Simulation summary

Sr6Te3SeS2 in #12; r2SCAN+rVV10; hull distance 35 meV/atom; cohesive energy per atom 4.55 eV per atom; mass density 4.49 g/cm^3; formation energy with SOC -2.208 eV per atom
Y2Zr in #12; DFT-r2SCAN; yttrium 4d occupation number per atom 2.1; barycentre of the filled part of the Y 4d band referenced to the Fermi energy -1.06 eV; zirconium 4d occupation number per atom 3.0; barycentre of the filled part of the Zr 4d band referenced to the Fermi energy -0.96 eV
Zn2Cr5(PO4)6 in #2; r2SCAN+U; electron effective mass for density of states calculations 6.9 m0; Nc at 300 K 4.6e+20 cm^-3; separation between the lowest conduction band and the next one of the same spin 0.00 eV; hole density-of-states effective mass 17 m0; effective density of states at the valence band edge at 300 K 1.8e+21 cm^-3; E(VB) − E(VB−1) in the spin channel of the valence-band maximum 0.97 eV
Ca3BN3 in #123; DFT-HSE06; calculated bandgap 1.33 eV
C13H16O3Si in #9; r2SCAN+rVV10; electron effective mass for density of states calculations 15 m0; Nc at 300 K 1.5e+21 cm^-3; energy of the next conduction band above the lowest one 0.00 eV; effective hole mass 24 m0; hole density-of-states effective mass 15 m0; effective density of states at the valence band edge at 300 K 1.4e+21 cm^-3
InPS4 in #2; r2SCAN+rVV10; C45 0.2 GPa; C46 -2.0 GPa; C56 4.1 GPa
Ba2Cu3O6 in #10; DFT-r2SCAN; electron m* at 7° relative to the c axis 1.0 m0; electron eff. mass (7° off the (100) normal) 4.2 m0; electron effective mass along b 6.3 m0
Y2Zn16Ga in R3m; DFT-r2SCAN; L* 83; CIE 1976 a* coordinate 0.00; CIELAB yellow-blue coordinate b* -6; chroma C* 6
Y4RuIr in #15; DFT-r2SCAN; C44 20.8 GPa; C55 31.0 GPa; C66 10.7 GPa; C15 5.0 GPa; C25 10.3 GPa; C35 0.9 GPa
LaFe4B in P6/mmm; DFT-r2SCAN; optical absorption per unit volume of a small spherical particle in water between 400 and 700 nm 14 μm²/μm³; optical absorption per unit volume of a small spherical particle in water between 700 and 1350 nm 4.9 μm²/μm³
Y2MnNpO8 in C2/m; DFT-r2SCAN; closest Mn–O contact distance 1.89 Å; closest Np–O contact distance 1.89 Å; closest Y–O contact distance 2.20 Å
Cu8Zn2Ga in #71; DFT-r2SCAN; calculated bandgap 0.00 eV
BeSnN2 in Pna21; DFT-HSE06; calculated minimum direct band gap 2.56 eV; calculated Eg^SOC 2.56 eV; calculated minimum direct band gap with spin-orbit coupling 2.56 eV
Rb2CoVS4 in #70; r2SCAN+rVV10; mass density 3.28 g/cm^3
Ag6MgMo10O33 in P1; DFT-HSE06; calculated bandgap 1.51 eV
Ca3Ag in #63; DFT-r2SCAN; V/N 34.3 Å3/atom